Task: estimate the HSE06 on r²SCAN geometries result for a Ga atom (bonded to 5 O; 3.99 Å from the defect) at an O vacancy (charge 0; the missing O was bonded to 3 In and 1 Ga; nearest metals In at 1.7 Å, In at 2.0 Å, In at 2.4 Å, Ga at 2.4 Å and Ga at 3.4 Å) in amorphous In-Ga oxide (In:Ga = 1:1) (remark: such values missed their lab check; a learned potential made the glass).
Answer: NQCC C_Q for Ga-71 -16.4 MHz

Task: estimate the DFT (r2SCAN) result for a Ga atom (bonded to 4 O; 2.96 Å from the defect) at an O vacancy (charge +2; the missing O was bonded to 3 Ga; nearest metals Ga at 1.9 Å, Ga at 2.2 Å, Ga at 2.9 Å, Ga at 3.0 Å and Ga at 3.2 Å) in amorphous Ga2O3 (remark: such values missed their lab check; a learned potential made the glass; includes a lasting rearrangement of the glass).
Answer: NQCC C_Q for Ga-71 19.0 MHz and quadrupolar asymmetry parameter ηQ 0.09

Task: estimate the LAK on r²SCAN geometries result for a Ga atom (bonded to 4 O; 2.76 Å from the defect) at an O vacancy (charge +2; the missing O was bonded to 3 Ga; nearest metals Ga at 2.2 Å, Ga at 2.4 Å, Ga at 2.5 Å, Ga at 2.5 Å and Ga at 2.8 Å) in amorphous Ga-Zn-O with Ga:Zn = 5:1 (remark: such values missed their lab check; a learned potential made the glass; includes a lasting rearrangement of the glass).
Answer: NQCC C_Q for Ga-71 18.5 MHz

Task: estimate the HSE06 on r²SCAN geometries result for a Ga atom (bonded to 5 O; 4.00 Å from the defect) at an O vacancy (charge 0; the missing O was bonded to 1 In, 1 Ga and 1 Zn; nearest metals In at 1.8 Å, Ga at 2.0 Å, Zn at 2.2 Å, In at 3.3 Å and In at 3.5 Å) in amorphous In-Ga-Zn oxide (In:Ga:Zn = 2:3:1) (remark: such values missed their lab check; a learned potential made the glass; includes a lasting rearrangement of the glass; the sign means little, as η is near 1).
Answer: NQCC C_Q for Ga-71 -16.9 MHz

Q: What does LAK on r²SCAN geometries give for a Ga atom (bonded to 4 O; 3.96 Å from the defect) at an O vacancy (charge 0; the missing O was bonded to 3 In and 1 Ga; nearest metals Ga at 1.6 Å, In at 1.8 Å, In at 2.6 Å, In at 2.7 Å and Ga at 3.2 Å) in amorphous In-Ga-Zn oxide (In:Ga:Zn = 1:4:1) (remark: such values missed their lab check; a learned potential made the glass)?
A: The NQCC C_Q for Ga-71 is 26.8 MHz.

Q: What does LAK on r²SCAN geometries give for a Ga atom (bonded to 5 O; 3.72 Å from the defect) at interstitial H (charge -1; as a hydroxyl; nearest metals Ga at 2.5 Å, In at 2.6 Å, In at 2.7 Å, Zn at 2.8 Å and In at 2.8 Å) in amorphous In-Ga-Zn-O (In:Ga:Zn = 3:1:1) (remark: such values missed their lab check; a learned potential made the glass; it may ionize in a larger cell; metals trap two of the electrons, and in HSE06 such forms are almost never as stable as charge +1)?
A: The NQCC C_Q for Ga-71 is -22.8 MHz.

Task: estimate the DFT (r2SCAN) result for a Ga atom (bonded to 4 O; 2.92 Å from the defect) at interstitial H (charge -1; as H on metal; nearest metals Zn at 1.7 Å, In at 1.9 Å, Zn at 2.5 Å, Ga at 2.9 Å and In at 3.2 Å) in amorphous In-Ga-Zn oxide (In:Ga:Zn = 5:1:3) (remark: such values missed their lab check; a learned potential made the glass; usually not the lowest form at this charge).
Answer: NQCC C_Q for Ga-71 9.4 MHz and quadrupolar asymmetry parameter ηQ 0.12

Q: What does DFT (r2SCAN) give for a Ga atom (bonded to 4 O; 3.18 Å from the defect) at an O vacancy holding two H (charge 0; as two H on metals; the missing O was bonded to 3 Ga; nearest metals Ga at 1.9 Å, Ga at 2.0 Å, Ga at 2.1 Å, Ga at 3.7 Å and Ga at 3.9 Å) in amorphous In-Ga-O with In:Ga = 1:5 (remark: such values missed their lab check; a learned potential made the glass)?
A: The NQCC C_Q for Ga-71 is -19.8 MHz and the quadrupolar asymmetry parameter ηQ is 0.66.

Task: estimate the HSE06 on r²SCAN geometries result for a Ga atom (bonded to 4 O; 3.03 Å from the defect) at an O vacancy holding two H (charge 0; as two H on metals; the missing O was bonded to 4 In; nearest metals In at 2.1 Å, In at 2.2 Å, In at 2.5 Å, In at 2.5 Å and Ga at 3.6 Å) in amorphous In-Ga-Zn-O (In:Ga:Zn = 3:1:2) (remark: such values missed their lab check; a learned potential made the glass).
Answer: NQCC C_Q for Ga-71 10.3 MHz

Q: What does HSE06 on r²SCAN geometries give for a Ga atom (bonded to 4 O; 2.65 Å from the defect) at interstitial H (charge -1; as H on metal; nearest metals Zn at 1.6 Å, Ga at 2.2 Å, Ga at 2.6 Å, Ga at 3.0 Å and Zn at 3.1 Å) in amorphous In-Ga-Zn-O (In:Ga:Zn = 1:1:4) (remark: such values missed their lab check; a learned potential made the glass; usually not the lowest form at this charge; includes a lasting rearrangement of the glass)?
A: The NQCC C_Q for Ga-71 is -28.3 MHz.

Task: estimate the r²SCAN with semicore states result for a Ga atom (bonded to 4 O at 1.85 to 1.90 Å) in amorphous In-Ga-Zn-O (In:Ga:Zn = 3:2:1) (quenched structure 3, no defects) (remark: such values missed their lab check; a learned potential made the glass).
Answer: NQCC C_Q for Ga-71 11.1 MHz

Task: estimate the LAK on r²SCAN geometries result for a Ga atom (with a share of the trapped electrons; neighbours O at 1.86, 1.93 and 2.12 Å; nearest metal In at 2.74 Å; 1.73 Å from the defect) at an O vacancy holding one H (charge -1; as H on metal; the missing O was bonded to 1 In and 2 Ga; nearest metals Ga at 1.7 Å, Ga at 1.9 Å, In at 2.2 Å, In at 3.2 Å and Ga at 3.5 Å) in amorphous In-Ga-O with In:Ga = 1:2 (remark: such values missed their lab check; a learned potential made the glass; the structure isn't a minimum in HSE06; metals trap two of the electrons, and in HSE06 such forms are almost never as stable as charge +1).
Answer: NQCC C_Q for Ga-71 -37.1 MHz and quadrupolar asymmetry parameter ηQ 0.55

Task: estimate the HSE06 on r²SCAN geometries result for a Ga atom (with a share of the trapped electrons; neighbours O at 1.87, 1.90 and 1.99 Å; nearest metal Ga at 2.46 Å; 4.18 Å from the defect) at interstitial H (charge -1; as a hydroxyl; nearest metals Zn at 2.4 Å, Zn at 2.5 Å, Ga at 2.6 Å, Ga at 2.8 Å and Zn at 3.0 Å) in amorphous Ga-Zn oxide (Ga:Zn = 1:1) (remark: such values missed their lab check; a learned potential made the glass; metals trap two of the electrons; includes a lasting rearrangement of the glass).
Answer: NQCC C_Q for Ga-71 21.9 MHz and quadrupolar asymmetry parameter ηQ 0.52

Q: What does DFT (r2SCAN) give for a Ga atom (bonded to 4 O; 3.88 Å from the defect) at interstitial H (charge -1; as a hydroxyl; nearest metals Ga at 2.3 Å, Ga at 2.5 Å, Ga at 2.5 Å, Zn at 3.0 Å and Zn at 3.5 Å) in amorphous Ga-Zn-O with Ga:Zn = 1:2 (remark: such values missed their lab check; a learned potential made the glass; metals trap two of the electrons, and in HSE06 such forms are almost never as stable as charge +1)?
A: The NQCC C_Q for Ga-71 is 14.7 MHz and the quadrupolar asymmetry parameter ηQ is 0.52.

Task: estimate the LAK on r²SCAN geometries result for a Ga atom (bonded to 6 O; 3.78 Å from the defect) at interstitial H (charge -1; as H on metal; nearest metals Zn at 1.6 Å, Zn at 1.8 Å, Zn at 2.9 Å, In at 3.3 Å and Ga at 3.5 Å) in amorphous In-Ga-Zn-O (In:Ga:Zn = 1:2:1) (remark: such values missed their lab check; a learned potential made the glass; usually not the lowest form at this charge; includes a lasting rearrangement of the glass).
Answer: NQCC C_Q for Ga-71 -9.0 MHz

Q: What does r²SCAN with semicore states give for a Ga atom (bonded to 4 O at 1.80 to 1.88 Å) in amorphous In-Ga-Zn-O (In:Ga:Zn = 1:3:6) (quenched structure 8, no defects) (remark: such values missed their lab check; a learned potential made the glass)?
A: The NQCC C_Q for Ga-71 is -17.2 MHz.

Task: estimate the LAK on r²SCAN geometries result for a Ga atom (bonded to 4 O; 2.03 Å from the defect) at an O vacancy (charge +2; the missing O was bonded to 2 Ga and 1 Zn; nearest metals Ga at 1.9 Å, Ga at 2.0 Å, Zn at 2.0 Å, Zn at 3.2 Å and Ga at 3.3 Å) in amorphous Ga-Zn-O with Ga:Zn = 2:1 (remark: such values missed their lab check; a learned potential made the glass; includes a lasting rearrangement of the glass).
Answer: NQCC C_Q for Ga-71 -17.5 MHz

Task: estimate the LAK on r²SCAN geometries result for a Ga atom (bonded to 5 O; to 6 O without the defect; 2.16 Å from the defect) at an O vacancy holding two H (charge 0; as two H on metals; the missing O was bonded to 3 In and 1 Ga; nearest metals In at 2.1 Å, Ga at 2.2 Å, In at 2.3 Å, In at 2.4 Å and In at 3.3 Å) in amorphous In-Ga oxide (In:Ga = 3:1) (remark: such values missed their lab check; a learned potential made the glass).
Answer: NQCC C_Q for Ga-71 -16.9 MHz

Task: estimate the r²SCAN with semicore states result for a Ga atom (bonded to 4 O at 1.79 to 1.93 Å) in amorphous In-Ga-Zn-O (In:Ga:Zn = 4:1:1) (quenched structure 5, no defects) (remark: such values missed their lab check; a learned potential made the glass).
Answer: NQCC C_Q for Ga-71 27.7 MHz